First-principles data

With rev-vdW-DF2, we obtain for CNH2 adsorbed on Ni/Si-terminated NiSi(010) (axes b < a < c) a minimum adsorbate–surface C–Si distance of 1.89 angstrom, a minimum adsorbate–surface C–Ni distance of 2.20 angstrom, a minimum adsorbate–surface N–Ni distance of 2.07 angstrom, a d(C–N) in the adsorbate of 1.41 angstrom and a d(N–H) in the adsorbate of 1.02 angstrom.